First-principles data

* rhombohedral GeCl3 in R-3, no. 148: HISS theoretical band gap 5.45 eV
* Zn2STe in P3m1: PBEsol0+SOC volume 23.4 Å³/atom
* hexagonal K4Na2PAs in P-6m2, no. 187: r²SCANh theoretical smallest direct gap 1.104 eV
* HgO in P3221, +1.5% biaxial strain in the (11-20) plane: HSE06+D3(BJ) theoretical band gap 2.74 eV [observed: unstrained HgO (Pnma): band gap 2.2 eV]
* orthorhombic MgSn2S2Se in Immm, no. 71, at the lattice parameters of MgPb2S2Se: r2SCAN mean distance to the nearest neighbour 2.818 Å, mean distance from the Sn site to its 6 nearest neighbours 2.981 Å
* tetragonal ordered CdSe0.25Te0.75 in I-42m, no. 121: PET-OMAD-S (machine-learned potential) formation energy -0.42 eV/atom
* tetragonal LaInAl2N4 in I-4, no. 82: MS1 formation energy -0.95 eV/atom
* LiO in C2/m, -3.6% uniaxial strain along [010]: r2SCAN energy relative to the unstrained cell 4.098 meV/atom, uniaxial stress, positive in tension -3.350 GPa
* In2MnSnS4 in I-42m: r2SCAN electron effective mass 0.30 m_e
* NaAgMgSnS4 in I-4: PBEsol lowest optical phonon at the zone centre (negative if imaginary) 50.96 cm⁻¹
* tetragonal zirconium chloride (ZrCl4) in I-42m, no. 121, at 4 GPa: HISS theoretical band gap 5.92 eV
* RbLiCdSe2 in I-4m2: HSE06 theoretical band gap 2.44 eV